First-principles data

r²SCAN+rVV10 predicts that the reaction Si-C + H2S → Si-SH + H-C of one molecule with one Si-C bond in a-SiOCN (11 at.% H, Si$_{40}$O$_{40}$N$_{18}$C$_{10}$H$_{14}$ supercell) (at one 1.88 Å bond picked as typical, with the attacked Si bonded to 2 O, 1 N and 1 C, and the leaving C to 4 Si at angles of 105°, 111° and 122° to the bond, at the transition state) (remark: the glass is a bond-switching model) has a Bader charge of the attacked Si of 2.99 e, a Bader charge of the leaving C of -2.37 e, a Bader charge of the molecule's S of -0.47 e and a Bader charge of the transferred H of 0.18 e.
r²SCAN+rVV10 predicts that the reaction Si-O + CH3OH → Si-OCH3 + H-O of one molecule with one Si-O bond in organosilicate glass (SiCOH) with CH3/Si = 1/3 (Si$_{30}$C$_{10}$O$_{55}$H$_{30}$ model) (molecular precursor state at one 126° Si–O–Si bridge selected for a low transition state, bond to be broken 1.63 Å, 4 O on the attacked Si, 2 Si on the leaving O) (remark: the glass is a bond-switching model) has a Bader charge of the attacked Si of 3.26 e, a Bader charge of the leaving O of -1.63 e, a Bader charge of the molecule's O of -1.20 e and a Bader charge of the transferred H of 0.63 e.
r²SCAN+rVV10 predicts that the reaction Si-O + H2O → Si-OH + H-O of one molecule with one Si-O bond in glassy TiSi$_{2}$O$_{6}$ (one 1.61 Å Si–O bond chosen for a low transition state, attacked Si bonded to 4 O, leaving O bonded to 1 Si and 2 Ti at 111° and 138° to the bond, in the product) (remark: a learned potential made the glass; other bonds change too; the attacked bond doesn't fully break) has a Bader charge of the attacked Si of 3.26 e, a Bader charge of the leaving O of -1.37 e, a Bader charge of the molecule's O of -1.44 e and a Bader charge of the transferred H of 0.62 e.
r²SCAN+rVV10 gives the reaction Si-O + HF → Si-F + H-O of one molecule with one Si-O bond in glassy La$_{2}$Si$_{2}$O$_{7}$ (at one 1.64 Å bond picked for a low product, with the attacked Si bonded to 4 O, and the leaving O to 1 Si and 2 La at angles of 96° and 108° to the bond, in the product) (remark: a learned potential made the glass; other bonds change too) a Bader charge of the attacked Si of 3.20 e, a Bader charge of the leaving O of -1.36 e, a Bader charge of the molecule's F of -0.88 e and a Bader charge of the transferred H of 0.63 e.